Simulation summary

Q: What does BEEF-vdW on rev-vdW-DF2 geometries give for an ordered monolayer of the thiol C4H10S (R-SH → RS* + ½ H2, R = butyl) on pristine (0001) facet of Co (packing density 4.76 molecules/nm², 1 per supercell) (remark: not checked against measurements; uncertain by about 0.2 μB)?
A: The spin moment change Δms of the FM slab on coating is -0.5 μB per molecule.